Computed values

We ran PBEsol on a neutral F interstitial in ordered Ge$_{0.25}$Si$_{0.75}$ (space group C2, No. 5) (24-atom host supercell, Si-rich regime) and found that its formation energy is -2.38 eV.

We ran PBE on Zr4NiPd3Sn4 (space group P-43m) and found that its hole conductivity effective mass (directional harmonic mean) is 0.544 m0, its G$_{Hill}$ is 59.39 GPa, its Hill-averaged Young's modulus is 152.8 GPa, its ω$_{max}$(Γ) of the simulation cell is 209.8 1/cm, its alloy formation enthalpy from the F$\bar{4}$3m parent compounds ZrNiSn and ZrPdSn is 6.182 meV atom⁻¹ and its Voigt-Reuss-Hill Poisson ratio ν$_{VRH}$ is 0.286.

When a (11$\bar{2}$0)-oriented surface of ordered Mg$_{0.2}$Cd$_{0.2}$Zn$_{0.6}$S (space group R3m, No. 160) (film thickness 3.9 Å) is calculated with PBEsol, the valence band maximum below the vacuum level is 6.29 eV.

When InAlO3 (space group R32) is calculated with r2SCAN, the E$_f$ is -2.48 eV atom⁻¹.

When a (100)-oriented surface of NiPtSi$_2$ (space group Pmn2$_1$, No. 31) (film thickness 5.2 Å) is calculated with LDA, the mean nearest-neighbour distance is 2.276 angstrom, the film thickness (nucleus to nucleus) is 3.378 angstrom and the shortest interatomic distance d$_{min}$ is 2.212 angstrom.

We ran r²SCAN+D3(BJ) on orthorhombic Ca2Si (space group Pnma) and found that its theoretical largest energy gap near the Fermi level is 0.533 eV and its theoretical electronic gap between occupied and empty levels is 0.533 eV. Experiment gives it a band gap of 0.9 eV (298 K, from conductivity slope or optical absorption edge, not stated which).

We ran RPBE on an Y-on-La substitution in AuLaSb$_2$ (space group P4/nmm, No. 129) (25% Y-doped) and found that its N(E) within ~0.4 eV of E$_F$ is 0.284 states/eV per atom.

When an Au-on-Cu substitution (site 3 of 3) in eta2-CuAl (sublattice concentration 1/15) is calculated with PBE, the N(E) within ~0.4 eV of E$_F$ is 0.181 states/eV per atom.